When Iᵢ (q = 0) in monoclinic ordered CsBr₀.₆I₀.₄ in C2/m (vs. pure elements, 30 atoms/cell) is calculated with HSE06 (remark: doubtful: it includes the strain energy of another functional's geometry), the defect formation enthalpy ΔH_f is 0.67 eV.
We ran PET-OMat-S (machine-learned potential) on Tlᵢ (q = 0) in rhombohedral cesium thallium titanium chloride (Cs₂TlTiCl₆) in R-3 (vs. pure elements, 30 atoms/cell) and found that its defect formation enthalpy ΔH_f is 1.08 eV.
When a neutral Ti vacancy in Ti2Nb3CN4 in P-6m2 (40-atom cell, from the pure elements) is calculated with SG4 (remark: doubtful: it includes the strain energy of another functional's geometry), the defect formation enthalpy ΔH_f is 3.97 eV.
When Ta_Sr (q = 0) (site 1 of 2) in trigonal strontium tantalum titanium oxide (Sr₃TaTi₂O₉) in P-3m1 (vs. pure elements, 45 atoms/cell) is calculated with MACE-MPA-0 (machine-learned potential), the defect formation enthalpy ΔH_f is 6.36 eV.
We ran r2SCAN on V_Eu (q = 0) in tetragonal europium gold germanide (EuAu₂Ge₂) in I4/mmm (vs. pure elements, 25 atoms/cell) (remark: doubtful: it includes the strain energy of another functional's geometry) and found that its defect formation enthalpy ΔH_f is 3.87 eV.
When V_W (q = 0) (site 2 of 2) in hP16-WB₃ (boron-rich, 48 atoms/cell) is calculated with r2SCAN, the defect formation enthalpy ΔH_f is 3.69 eV.
We ran r2SCAN+rVV10 on Cuᵢ (q = 0) in monoclinic VB₂F₈ in C2/m (vs. pure elements, 33 atoms/cell) (remark: doubtful: it includes the strain energy of another functional's geometry) and found that its defect formation enthalpy ΔH_f is 3.65 eV.
When V_Y (q = 0) (3-fold site) in orthorhombic yttrium nickel arsenide (Y₅Ni₂As) in Fmmm (vs. pure elements, 32 atoms/cell) is calculated with PBEsol, the defect formation enthalpy ΔH_f is 1.70 eV.
When a neutral Ga-on-Pd antisite (site 5 of 5) in VPd14Ga in P4/mmm (32-atom cell, from the pure elements) is calculated with HSE06 (remark: doubtful: it includes the strain energy of another functional's geometry), the defect formation enthalpy ΔH_f is -2.34 eV.
We ran PBEsol on a neutral La-on-Ga antisite (site 1 of 3) in La2Cu3Ga4Al in P-4m2 (30-atom cell, from the pure elements) (remark: doubtful) and found that its defect formation enthalpy ΔH_f is 1.86 eV.
When v_V (q = 0) in tetragonal YV₂Al₄ intermetallic in I4/mmm (vs. pure elements, 28 atoms/cell) is calculated with SevenNet-0 (machine-learned potential), the defect formation enthalpy ΔH_f is 1.28 eV.
When S_Sn (q = 0) in triclinic lead tin sulfide (PbSnS₂) in P-1 (vs. pure elements, 32 atoms/cell) is calculated with SevenNet-0 (machine-learned potential), the defect formation enthalpy ΔH_f is 1.03 eV.